Simulation summary

* bare Ru(0001), reaction Hf(NEtMe)4 → Hf(NEtMe)3* + NEtMe* (Hf(NEtMe)4 = tetrakis(ethylmethylamido)hafnium) at a full inhibitor layer of bis(dimethylamino)dimethylsilane (bound by SiMe2(NMe2)2 → SiC6H17N2* + ½ H2; 1.9 per nm²), 1.57 nm² cell: r2SCAN+rVV10 (remark: not checked against measurements; a product has no bond to the surface, and might desorb; other bonds change too; the inhibitors move aside, over an unknown barrier) final-state energy with products adsorbed, relative to reactants at infinite separation 1.35 eV
* surface step MoO2Br2* + Zn* → MoO2Br* + ZnBr* on the (110) face of molybdenum: RPBE//rev-vdW-DF2 (remark: this method puts whole depositions too far uphill) reaction energy with each species adsorbed separately 0.21 eV